First-principles data

V_O + N near the interface of a-Al2O3 on bixbyite In2O3(001), in bixbyite In2O3, 2.4 Å from interface 1 | DFT-r2SCAN (remark: one site in one model; includes a wider rearrangement of the stack; not checked against measurements) | N binding energy at fixed charge state q = +2 (free-atom reference, positive = bound): 1.39 eV